Computed values

cubic BAs (F-43m), in biaxial tension in (110), equal strains in the plane, free along its normal; RPBE; average biaxial true stress at 12% equibiaxial strain: 22.5 GPa; average biaxial true stress at 14% equibiaxial strain: 23.4 GPa; average biaxial true stress at 16% equibiaxial strain: 23.7 GPa; average biaxial true stress at 18% equibiaxial strain: 23.3 GPa; average biaxial true stress at 20% equibiaxial strain: 22.3 GPa
cubic CoAl (Pm-3m), in biaxial tension in (100), equal strains in the plane, free along its normal; DFT (PBEsol) (remark: past the first instability in r2SCAN); average biaxial true stress at 18% equibiaxial strain: 32.2 GPa; average biaxial true stress at 20% equibiaxial strain: 32.6 GPa; average biaxial true stress at 22% equibiaxial strain: 32.8 GPa; average biaxial true stress at 24% equibiaxial strain: 32.8 GPa; average biaxial true stress at 26% equibiaxial strain: 32.6 GPa; average biaxial true stress at 28% equibiaxial strain: 32.1 GPa